Calculated properties

crystal, case, method, remark, Ni 2p3/2 relative binding energy (substrate line set to zero) [eV]
"bare NiSi(010), in the setting Pnma, whose b is the shortest axis", "surface Ni atom (bonded to 5 Si, and to Ta of the adsorbate; level with the adsorbate-free surface's top heavy atom) beside intact adsorbed TaCl5, coverage 0.89 per nm²", PBEsol ΔSCF on r2SCAN+rVV10 geometries, "its lab check passed, but had no case like this; the thin slab distorts; the surface is metastable, as it has a lower form; at best metastable, as a reacted form is lower", -0.15